{"formula": "dimorphite (As4S3)", "xc": "r²SCAN0", "G (polycrystalline average) [GPa]": 2.96, "polycrystalline Young's modulus E [GPa]": 7.50, "orientation-averaged Poisson's ratio": 0.268, "C11 [GPa]": 10.1, "C12 [GPa]": 3.6, "C13 [GPa]": 4.2}